Computed values

| formula | symmetry | functional | formation enthalpy [eV per atom] |
|---|---|---|---|
| orthorhombic Ti4N4Cl3Br | Fmm2 | PET-OMat-S+D3(BJ) (machine-learned potential) | -1.68 |